Calculated properties

| crystal | case | functional | remark | log10 of the rate constant of crossing the barrier in s⁻¹ (from the adsorbed state, 300 °C) | log10 of the rate constant of crossing the barrier in s⁻¹ (from the adsorbed state, 400 °C) |
|---|---|---|---|---|---|
| α-cristobalite SiO2(101) with 4.9 single silanols per nm² | reaction O-InMe(dmp)* + H2O → O-In(OH)(dmp)* + CH4 (co-reactant's ligand exchange; following O-H* + InMe2(dmp) → O-InMe(dmp)* + CH4; the grafted In is bonded to one O of the surface; dmp = 3-dimethylaminopropyl), 1.63 nm² cell | transition-state theory on rev-vdW-DF2//r2SCAN+rVV10 | r2SCAN+rVV10 missed its lab check on barriers | 2.5 | 3.9 |